calcite-type CrBO₃
functional: DFT (HSE06)
HSE06 band gap before the G0W0 quasiparticle correction: 4.26 eV

AgMnF3 in R-3, start: HSE06
functional: DFT (HSE06)
HSE06 band gap before the G0W0 quasiparticle correction: 2.56 eV

Mn₃PdO₈ in R3̄m, rhombohedral
functional: DFT (HSE06)
HSE06 band gap before the G0W0 quasiparticle correction: 3.03 eV

CdMnOF₂ in I2₁2₁2₁, orthorhombic, start: HSE06
functional: DFT (HSE06)
HSE06 band gap before the G0W0 quasiparticle correction: 2.31 eV

layered LiCrO₂ in R3̄m, rhombohedral
functional: DFT (HSE06)
HSE06 band gap before the G0W0 quasiparticle correction: 4.99 eV

CrO(OH) in Pmn21
functional: DFT (HSE06)
HSE06 band gap before the G0W0 quasiparticle correction: 4.37 eV

CrSCl in Pmmn, orthorhombic
functional: DFT (HSE06)
HSE06 band gap before the G0W0 quasiparticle correction: 1.94 eV

rutile-type FeF₂
functional: DFT (HSE06)
HSE06 band gap before the G0W0 quasiparticle correction: 3.62 eV

CdVF₄ in Cmmm, orthorhombic, start: HSE06
functional: DFT (HSE06)
HSE06 band gap before the G0W0 quasiparticle correction: 1.47 eV

AgCrF₆ in P1̄, triclinic
functional: DFT (HSE06)
HSE06 band gap before the G0W0 quasiparticle correction: 2.47 eV

Fe₂CrO₄ in Imma, orthorhombic, start: HSE06
functional: DFT (HSE06)
HSE06 band gap before the G0W0 quasiparticle correction: 1.54 eV

BaCrF6 in C2/m
functional: DFT (HSE06)
HSE06 band gap before the G0W0 quasiparticle correction: 3.11 eV

Ni2ScSbO6 in R3
functional: DFT (HSE06)
HSE06 band gap before the G0W0 quasiparticle correction: 4.45 eV

RuV(BO₃)₂ in R3̄, rhombohedral, start: HSE06
functional: DFT (HSE06)
HSE06 band gap before the G0W0 quasiparticle correction: 2.14 eV

Co₂OCl₂ in P3̄m1, trigonal, start: HSE06
functional: DFT (HSE06)
HSE06 band gap before the G0W0 quasiparticle correction: 3.87 eV

Co₃F₈ in Cmmm, orthorhombic
functional: DFT (HSE06)
HSE06 band gap before the G0W0 quasiparticle correction: 2.06 eV